Calculated properties

MACE-MPA-0 (machine-learned potential) gives AgW [Cmmm, orthorhombic] (remark: doubtful: it relaxed to a cell whose proportions differ from the given one's by over 8%) a volume of 16.5 Å³ per atom.